## cubic AlLiGe (F-43m), electrons
HSE06+SOC results
S at carrier concentration 1e+18 cm⁻³ and T = 300 K: -426 μV K⁻¹
S at carrier concentration 1e+19 cm⁻³ and T = 300 K: -234 μV K⁻¹
S at carrier concentration 1e+20 cm⁻³ and T = 300 K: -80 μV K⁻¹